First-principles data

| crystal | symmetry | case | theory | mean distance to the nearest neighbour [Å] | distance between the film's outermost nuclei [Å] | shortest distance between two atoms [Å] |
|---|---|---|---|---|---|---|
| As1 S1 U1 (100) surface | P4/nmm | 7.6 Å slab | GGA-PBEsol | 2.680 | 5.920 | 2.643 |